* Pt<sub>2</sub>Ba<sub>5</sub>O<sub>9</sub> in P321: HSE06 theoretical electronic band gap 3.68 eV
* KGa3Cl8 in C2/m: r²SCAN+rVV10 theoretical electronic band gap 4.31 eV
* YPd3Au9 in C2/m: HSE06 theoretical electronic band gap 0.00 eV
* Bi<sub>4</sub>As<sub>3</sub> in R-3m: r²SCAN+rVV10 theoretical electronic band gap 0.00 eV
* NiV<sub>3</sub>P<sub>4</sub> in Pm: r2SCAN theoretical electronic band gap 0.00 eV
* Pu<sub>3</sub>PaTl<sub>3</sub>Se<sub>8</sub> in R-3m: r²SCAN+rVV10 theoretical electronic band gap 0.24 eV
* La3N2Cl3 in Cmcm: HSE06 theoretical electronic band gap 2.25 eV
* Sr<sub>3</sub>AsN in Pnma: HSE06 theoretical electronic band gap 1.60 eV
* HfCe<sub>2</sub>Sr<sub>3</sub>As<sub>6</sub> in C2/m: HSE06 theoretical electronic band gap 0.69 eV
* V<sub>2</sub>PaThO<sub>8</sub> in I-4: HSE06 theoretical electronic band gap 2.14 eV
* SnTl<sub>2</sub>Cl<sub>5</sub>F in I4mm: HSE06 theoretical electronic band gap 3.70 eV
* antimony sulfide in R-3m: HSE06 theoretical electronic band gap 0.78 eV [experiment: Sb2S3 (Pnma): band gap 1.78 eV (298 K, direct)]
* IrSiS in P2<sub>1</sub>: HSE06 theoretical electronic band gap 1.63 eV
* HfAg<sub>3</sub>RbSe<sub>4</sub> in P-43m: HSE06 theoretical electronic band gap 2.11 eV
* UAg<sub>2</sub>Cs<sub>2</sub>Te<sub>4</sub> in C2/m: HSE06 theoretical electronic band gap 1.19 eV
* Hg2Zn2OF6 in Fd-3m: HSE06 theoretical electronic band gap 2.57 eV